Relaxed structures from a DFT study of Zr on Si's site at the 90° Shockley partial in Si (Fd-3m)

They can include metastable forms and reference structures, such as a clean host or a free molecule. Learned potentials proposed many of the starting structures, and made any amorphous part.

The defect in the dipole's cell (Si575Zr), relaxed in r2SCAN:
576
Lattice="18.8602 -18.9094 0.0129 21.0645 18.9094 -0.0214 0 0 15.3992" pbc="T T T"
Si 19.64 -16.149 0.017
Si 21.828 -15.346 0.019
Si 15.068 -13 0.014
Si 21.738 -12.989 0.014
Si 17.289 -12.206 0.016
Si 23.923 -12.159 0.013
Si 10.55 -9.867 0.016
Si 17.258 -9.841 0.013
Si 23.9 -9.817 0.01
Si 19.483 -9.059 0.012
Si 19.512 -6.701 0.013
Si 26.127 -6.699 0.008
Si 8.259 -5.884 0.01
Si 15.07 -5.895 0.006
Si 21.736 -5.915 0.012
Si 28.34 -5.937 0.015
Si 21.847 -3.565 0.018
Si 34.828 -3.637 -0.002
Si 15.169 -3.528 0.005
Si 3.682 -2.757 0.019
Si 17.445 -2.757 0.003
Si 17.736 -0.407 0.013
Si 1.082 0.397 0.028
Si 19.974 0.395 -0.005
Si 20.261 2.744 0.006
Si 34.013 2.701 0.011
Si 7.339 2.794 0.002
Si 13.741 2.899 0.017
Si 29.337 3.419 0.036
Si 22.51 3.543 0.005
Si 36.222 3.545 0.002
Si 15.952 3.604 0.008
Si 29.368 5.818 0.015
Si 16.015 5.939 0.011
Si 22.617 5.901 0.004
Si 31.609 6.641 -0.002
Si 18.226 6.709 0.004
Si 24.862 6.675 0.004
Si 24.893 9.043 0.002
Si 11.637 9.08 -0.011
Si 18.249 9.055 0.006
Si 13.85 9.82 0.03
Si 20.457 9.848 -0.001
Si 27.129 9.825 0.013
Si 20.424 12.204 -0.003
Si 27.104 12.202 0.001
Si 16.025 12.938 -0.007
Si 22.632 12.996 -0.006
Si 22.539 15.354 -0.009
Si 18.119 16.134 -0.005
Si 28.438 -3.596 0.086
Si 3.348 -0.397 0.08
Si 7.628 0.43 0.072
Si 13.833 12.15 0.064
Si 30.636 -2.852 0.161
Si 13.345 0.616 0.263
Si 31.137 -0.61 0.663
Si 11.132 0.62 1.256
Si 33.343 -0.605 1.659
Si 11.72 -3.423 1.806
Si 10.576 2.871 1.761
Si 16.323 -16.147 1.94
Si 18.523 -15.345 1.943
Si 18.422 -12.989 1.938
Si 25.024 -12.957 1.924
Si 13.896 -12.256 1.938
Si 20.629 -12.198 1.937
Si 13.892 -9.864 1.93
Si 20.596 -9.843 1.934
Si 27.188 -9.817 1.91
Si 16.131 -9.063 1.94
Si 29.403 -9.085 1.93
Si 9.431 -9.044 1.942
Si 22.805 -9.044 1.937
Si 29.396 -6.762 1.942
Si 16.164 -6.686 1.943
Si 22.832 -6.696 1.933
Si 9.435 -6.638 1.93
Si 18.411 -5.909 1.939
Si 25.045 -5.908 1.928
Si 11.687 -5.824 1.869
Si 25.161 -3.559 1.907
Si 4.835 -3.535 1.949
Si 18.514 -3.545 1.941
Si 33.757 -2.894 1.933
Si 20.763 -2.756 1.932
Si 14.056 -2.698 1.909
Si 27.609 -0.452 1.897
Si 21.025 -0.405 1.922
Si 23.285 0.394 1.864
Si 37.705 0.402 1.908
Si 23.621 2.741 1.917
Si 4.075 2.762 1.934
Si 16.965 2.755 1.938
Si 32.733 3.383 1.929
Si 19.192 3.545 1.933
Si 25.915 3.492 1.909
Si 6.226 3.61 1.906
Si 12.71 3.736 1.922
Si 32.721 5.799 1.92
Si 19.296 5.9 1.93
Si 25.985 5.866 1.92
Si 12.732 6.044 1.931
Si 14.95 6.736 1.937
Si 21.52 6.697 1.928
Si 8.342 6.77 1.864
Si 28.268 9.022 1.935
Si 14.956 9.062 1.949
Si 21.555 9.057 1.927
Si 17.155 9.845 1.932
Si 23.78 9.847 1.923
Si 17.122 12.187 1.931
Si 23.756 12.212 1.923
Si 19.313 12.987 1.924
Si 25.98 13.007 1.926
Si 19.223 15.338 1.918
Si 21.405 16.144 1.917
Si 21.079 18.502 1.922
Si 31.596 -6.016 2.023
Si 27.39 -2.813 2.009
Si 7.058 -2.705 1.957
Si 14.525 -0.368 2.011
Si 4.478 0.415 2.001
Si 16.744 0.401 1.962
Si 30.385 2.644 2.025
Si 28.251 6.62 1.954
Si 31.588 -3.693 2.101
Si 6.792 -0.338 2.107
Si 29.8 0.34 2.315
Si 11.232 -0.339 3.464
Si 34.257 0.338 3.674
Si 9.467 3.687 3.697
Si 26.088 -9.069 3.841
Si 12.775 -9.032 3.847
Si 12.791 -6.632 3.826
Si 21.851 -3.551 3.847
Si 24.078 -2.758 3.823
Si 10.66 -2.647 3.755
Si 24.285 -0.402 3.814
Si 36.569 -0.418 3.781
Si 1.1 0.405 3.844
Si 26.503 0.375 3.769
Si 33.988 2.703 3.827
Si 13.681 2.793 3.833
Si 22.521 3.541 3.841
Si 36.211 3.532 3.835
Si 22.628 5.905 3.847
Si 9.449 6.011 3.767
Si 24.873 6.691 3.838
Si 24.909 9.065 3.843
Si 20.415 12.193 3.85
Si 27.148 12.25 3.846
Si 22.622 12.985 3.847
Si 22.523 15.341 3.842
Si 18.117 16.146 3.838
Si 19.646 -16.146 3.868
Si 21.832 -15.342 3.87
Si 15.065 -13.011 3.858
Si 21.733 -12.991 3.863
Si 17.288 -12.213 3.861
Si 23.926 -12.194 3.859
Si 10.547 -9.873 3.863
Si 23.89 -9.852 3.858
Si 17.262 -9.848 3.86
Si 19.487 -9.061 3.859
Si 19.52 -6.701 3.857
Si 26.09 -6.741 3.853
Si 28.307 -6.048 3.875
Si 15.052 -5.87 3.865
Si 21.745 -5.906 3.856
Si 8.323 -5.804 3.864
Si 28.342 -3.748 3.905
Si 34.828 -3.613 3.881
Si 15.124 -3.492 3.871
Si 8.312 -3.388 3.855
Si 3.658 -2.766 3.865
Si 17.416 -2.743 3.867
Si 3.333 -0.406 3.869
Si 17.712 -0.393 3.926
Si 13.427 0.433 3.904
Si 19.979 0.396 3.876
Si 20.27 2.747 3.855
Si 26.983 2.701 3.868
Si 7.294 2.895 3.858
Si 15.901 3.552 3.859
Si 29.356 5.818 3.912
Si 15.992 5.903 3.862
Si 31.607 6.632 3.853
Si 18.207 6.686 3.855
Si 11.641 6.778 3.854
Si 18.237 9.037 3.854
Si 11.638 9.098 3.862
Si 13.858 9.812 3.88
Si 20.446 9.837 3.853
Si 27.152 9.856 3.853
Si 13.845 12.134 3.911
Si 16.022 12.954 3.864
Si 30.47 -2.875 4.031
Si 29.322 3.42 3.972
Si 7.703 0.605 4.124
Si 29.906 -0.622 4.518
Si 9.906 0.61 5.126
Si 27.69 -0.606 5.508
Si 10.444 2.855 5.63
Si 11.71 -3.434 5.741
Si 33.418 -0.434 5.706
Si 37.697 0.395 5.703
Si 8.355 6.752 5.717
Si 21.102 18.509 5.742
Si 16.3 -16.155 5.786
Si 18.508 -15.356 5.792
Si 18.413 -12.997 5.79
Si 25.022 -12.943 5.798
Si 13.94 -12.207 5.783
Si 20.622 -12.207 5.789
Si 20.587 -9.851 5.787
Si 13.915 -9.831 5.771
Si 27.193 -9.825 5.763
Si 22.795 -9.059 5.782
Si 29.402 -9.069 5.804
Si 9.43 -9.049 5.789
Si 16.15 -9.047 5.782
Si 29.4 -6.752 5.818
Si 16.18 -6.68 5.779
Si 22.816 -6.713 5.782
Si 9.434 -6.647 5.786
Si 31.604 -6.01 5.843
Si 18.426 -5.906 5.782
Si 25.027 -5.942 5.777
Si 11.681 -5.832 5.764
Si 4.821 -3.552 5.781
Si 25.086 -3.607 5.76
Si 18.53 -3.547 5.776
Si 27.291 -2.885 5.76
Si 20.78 -2.751 5.773
Si 33.718 -2.796 5.784
Si 7.029 -2.708 5.772
Si 14.018 -2.693 5.821
Si 21.058 -0.402 5.788
Si 4.316 0.408 5.821
Si 23.295 0.405 5.764
Si 16.953 2.748 5.787
Si 4.078 2.773 5.783
Si 23.598 2.755 5.775
Si 19.189 3.537 5.778
Si 25.868 3.544 5.764
Si 32.859 3.506 5.784
Si 6.235 3.632 5.802
Si 12.654 3.598 5.761
Si 12.695 5.948 5.775
Si 19.295 5.896 5.779
Si 25.969 5.905 5.771
Si 32.784 5.879 5.773
Si 14.915 6.693 5.787
Si 21.523 6.687 5.774
Si 28.229 6.661 5.807
Si 14.936 9.03 5.801
Si 21.556 9.048 5.775
Si 28.259 9.047 5.787
Si 17.143 9.815 5.78
Si 23.781 9.835 5.772
Si 17.12 12.157 5.777
Si 23.751 12.199 5.769
Si 19.306 12.986 5.773
Si 25.973 12.992 5.77
Si 19.219 15.343 5.767
Si 21.406 16.146 5.768
Si 31.599 -3.688 5.889
Si 6.526 -0.373 5.884
Si 16.584 0.407 5.85
Si 30.636 2.676 5.881
Si 14.261 -0.331 5.95
Si 31.233 0.367 6.155
Si 9.812 -0.371 7.311
Si 26.757 0.375 7.491
Si 10.408 -2.68 7.598
Si 24.447 -0.404 7.629
Si 34.517 0.368 7.597
Si 27.02 2.721 7.645
Si 9.464 3.68 7.589
Si 9.441 6.004 7.644
Si 19.641 -16.148 7.718
Si 21.829 -15.346 7.719
Si 15.071 -12.997 7.714
Si 21.739 -12.988 7.714
Si 17.293 -12.201 7.717
Si 23.923 -12.158 7.713
Si 10.55 -9.866 7.716
Si 17.262 -9.836 7.713
Si 23.9 -9.816 7.71
Si 12.785 -9.053 7.698
Si 19.488 -9.051 7.713
Si 26.107 -9.032 7.688
Si 12.815 -6.667 7.676
Si 19.521 -6.691 7.713
Si 26.128 -6.691 7.704
Si 8.26 -5.884 7.71
Si 15.071 -5.895 7.707
Si 21.75 -5.901 7.71
Si 28.344 -5.934 7.739
Si 28.41 -3.598 7.665
Si 34.812 -3.635 7.689
Si 8.186 -3.51 7.7
Si 15.172 -3.528 7.707
Si 21.847 -3.543 7.702
Si 3.682 -2.757 7.72
Si 17.449 -2.757 7.707
Si 24.076 -2.747 7.675
Si 17.739 -0.407 7.715
Si 36.726 -0.412 7.66
Si 1.081 0.398 7.729
Si 19.979 0.395 7.697
Si 20.26 2.745 7.707
Si 34.017 2.703 7.711
Si 7.339 2.794 7.703
Si 13.742 2.899 7.719
Si 29.336 3.424 7.742
Si 22.511 3.542 7.704
Si 36.225 3.548 7.703
Si 15.953 3.605 7.71
Si 29.364 5.824 7.72
Si 16.015 5.94 7.712
Si 22.618 5.901 7.704
Si 31.61 6.642 7.698
Si 18.226 6.708 7.705
Si 24.862 6.678 7.704
Si 11.637 6.767 7.7
Si 24.893 9.045 7.703
Si 11.627 9.098 7.725
Si 18.249 9.055 7.707
Si 13.848 9.816 7.727
Si 20.457 9.848 7.699
Si 27.129 9.826 7.714
Si 20.423 12.203 7.697
Si 27.104 12.202 7.701
Si 16.019 12.939 7.694
Si 22.632 12.995 7.696
Si 22.54 15.354 7.693
Si 18.108 16.133 7.691
Si 30.613 -2.866 7.842
Si 3.348 -0.397 7.781
Si 7.628 0.431 7.772
Si 13.828 12.144 7.753
Si 13.345 0.617 7.965
Si 31.141 -0.621 8.331
Si 11.132 0.62 8.957
Si 33.335 -0.607 9.355
Si 11.72 -3.424 9.507
Si 27.366 -2.75 9.513
Si 27.581 -0.404 9.516
Si 10.576 2.871 9.461
Si 16.325 -16.146 9.64
Si 18.525 -15.343 9.643
Si 18.424 -12.986 9.639
Si 25.026 -12.952 9.625
Si 13.895 -12.258 9.637
Si 20.631 -12.195 9.637
Si 13.892 -9.864 9.63
Si 20.601 -9.838 9.634
Si 27.188 -9.81 9.611
Si 16.132 -9.063 9.64
Si 9.431 -9.044 9.643
Si 22.809 -9.036 9.636
Si 16.167 -6.686 9.642
Si 22.846 -6.686 9.632
Si 9.435 -6.638 9.63
Si 18.416 -5.908 9.639
Si 25.064 -5.904 9.637
Si 11.687 -5.824 9.57
Si 4.835 -3.535 9.649
Si 18.527 -3.544 9.645
Si 25.156 -3.549 9.587
Si 33.747 -2.895 9.632
Si 20.783 -2.754 9.636
Si 14.058 -2.699 9.609
Si 21.049 -0.402 9.617
Si 23.322 0.389 9.564
Si 37.707 0.402 9.613
Si 23.622 2.739 9.618
Si 4.077 2.764 9.634
Si 16.967 2.755 9.639
Si 32.732 3.377 9.628
Si 19.195 3.544 9.635
Si 25.914 3.492 9.608
Si 6.227 3.614 9.606
Si 12.709 3.735 9.624
Si 32.719 5.795 9.619
Si 19.298 5.899 9.631
Si 25.988 5.869 9.62
Si 12.732 6.043 9.636
Si 14.949 6.739 9.638
Si 21.522 6.696 9.629
Si 8.344 6.776 9.564
Si 28.268 9.025 9.637
Si 14.954 9.066 9.65
Si 21.556 9.056 9.627
Si 17.154 9.845 9.631
Si 23.781 9.844 9.627
Si 17.119 12.187 9.629
Si 23.756 12.21 9.624
Si 19.311 12.987 9.623
Si 25.98 13.007 9.626
Si 19.218 15.338 9.613
Si 21.401 16.144 9.615
Si 21.08 18.502 9.625
Si 29.382 -9.02 9.661
Si 29.351 -6.677 9.722
Si 31.587 -6.044 9.716
Si 7.058 -2.705 9.657
Si 14.527 -0.37 9.71
Si 4.479 0.416 9.7
Si 16.746 0.401 9.662
Si 30.386 2.62 9.728
Si 28.251 6.624 9.658
Si 31.588 -3.733 9.758
Si 6.792 -0.338 9.807
Si 29.79 0.304 9.975
Si 11.232 -0.34 11.163
Si 34.245 0.33 11.375
Si 26.508 0.379 11.433
Si 9.467 3.689 11.396
Si 26.098 -9.05 11.537
Si 12.775 -9.034 11.547
Si 26.15 -6.72 11.55
Si 12.792 -6.633 11.525
Si 24.105 -2.752 11.52
Si 10.659 -2.647 11.454
Si 24.294 -0.398 11.535
Si 36.562 -0.42 11.482
Si 1.102 0.406 11.544
Si 33.986 2.696 11.526
Si 13.683 2.787 11.53
Si 22.527 3.538 11.547
Si 36.209 3.529 11.534
Si 22.63 5.902 11.548
Si 9.449 6.014 11.466
Si 24.877 6.679 11.546
Si 24.911 9.057 11.546
Si 20.415 12.193 11.548
Si 27.147 12.25 11.546
Si 22.622 12.985 11.546
Si 22.521 15.342 11.54
Si 18.114 16.144 11.534
Si 19.648 -16.144 11.568
Si 21.834 -15.338 11.57
Si 15.063 -13.014 11.557
Si 21.737 -12.987 11.562
Si 17.286 -12.215 11.561
Si 23.929 -12.183 11.559
Si 10.547 -9.875 11.563
Si 17.262 -9.849 11.559
Si 23.898 -9.838 11.557
Si 19.488 -9.061 11.559
Si 19.523 -6.701 11.558
Si 15.053 -5.87 11.564
Si 21.751 -5.91 11.556
Si 8.322 -5.804 11.564
Si 28.287 -5.76 11.628
Si 21.87 -3.558 11.559
Si 34.827 -3.618 11.575
Si 15.128 -3.493 11.57
Si 8.311 -3.388 11.554
Si 3.657 -2.766 11.564
Si 17.423 -2.744 11.568
Si 3.335 -0.405 11.569
Si 17.721 -0.394 11.622
Si 13.428 0.429 11.602
Si 19.994 0.393 11.574
Si 20.275 2.745 11.557
Si 26.989 2.706 11.572
Si 7.294 2.897 11.557
Si 15.901 3.554 11.558
Si 29.357 5.813 11.611
Si 15.993 5.905 11.561
Si 31.607 6.628 11.553
Si 18.208 6.687 11.554
Si 11.638 6.787 11.553
Si 18.238 9.037 11.552
Si 11.631 9.11 11.562
Si 13.855 9.817 11.582
Si 20.446 9.837 11.552
Si 27.151 9.856 11.554
Si 13.842 12.138 11.615
Si 16.021 12.951 11.563
Si 30.468 -3.08 11.724
Si 29.325 3.41 11.67
Si 7.703 0.606 11.824
Zr 27.898 -3.063 12.04
Si 29.912 -0.759 12.141
Si 9.906 0.611 12.825
Si 27.745 -0.521 13.197
Si 10.444 2.855 13.328
Si 25.125 -3.659 13.428
Si 11.71 -3.434 13.439
Si 33.398 -0.448 13.404
Si 37.694 0.393 13.401
Si 8.357 6.758 13.415
Si 21.101 18.51 13.44
Si 16.299 -16.157 13.484
Si 18.507 -15.357 13.491
Si 18.412 -12.999 13.489
Si 25.024 -12.938 13.496
Si 13.933 -12.217 13.482
Si 20.621 -12.209 13.488
Si 20.586 -9.854 13.487
Si 13.911 -9.838 13.47
Si 27.198 -9.818 13.456
Si 9.429 -9.051 13.489
Si 16.146 -9.052 13.482
Si 22.794 -9.061 13.481
Si 29.396 -9.035 13.491
Si 16.178 -6.683 13.478
Si 22.812 -6.716 13.487
Si 29.38 -6.706 13.478
Si 9.433 -6.648 13.485
Si 25.036 -5.988 13.465
Si 18.424 -5.909 13.482
Si 11.68 -5.833 13.463
Si 4.82 -3.552 13.479
Si 18.538 -3.55 13.478
Si 20.792 -2.761 13.484
Si 33.746 -2.796 13.491
Si 7.028 -2.708 13.471
Si 14.017 -2.694 13.518
Si 21.06 -0.411 13.491
Si 4.318 0.41 13.521
Si 16.586 0.407 13.546
Si 23.291 0.406 13.482
Si 16.954 2.749 13.485
Si 4.08 2.775 13.482
Si 23.606 2.752 13.482
Si 19.19 3.537 13.477
Si 25.885 3.514 13.492
Si 32.846 3.484 13.482
Si 6.236 3.635 13.5
Si 12.656 3.592 13.455
Si 12.699 5.94 13.463
Si 19.296 5.896 13.478
Si 25.974 5.882 13.48
Si 32.775 5.864 13.474
Si 14.915 6.695 13.486
Si 21.523 6.687 13.473
Si 28.23 6.655 13.507
Si 14.937 9.034 13.501
Si 21.556 9.048 13.473
Si 28.259 9.043 13.486
Si 17.145 9.815 13.478
Si 23.782 9.833 13.472
Si 17.123 12.157 13.475
Si 23.752 12.198 13.468
Si 19.307 12.986 13.472
Si 25.973 12.992 13.47
Si 19.218 15.343 13.465
Si 21.405 16.147 13.465
Si 31.602 -6.013 13.555
Si 31.636 -3.69 13.622
Si 6.526 -0.373 13.583
Si 14.263 -0.332 13.647
Si 30.622 2.634 13.571
Si 31.181 0.299 13.841
Si 26.812 -2.332 14.399
Si 9.812 -0.371 15.01
Si 10.408 -2.68 15.296
Si 26.729 0.283 15.263
Si 34.505 0.367 15.289
Si 9.464 3.68 15.287
Si 9.441 6.004 15.341
Si 12.785 -9.053 15.397
Si 26.11 -9.038 15.386
Si 12.814 -6.667 15.375
Si 8.185 -3.51 15.398
Si 24.097 -2.766 15.363
Si 24.421 -0.415 15.35
Si 36.719 -0.413 15.356
Si 27.04 2.675 15.379
Si 11.642 6.754 15.383
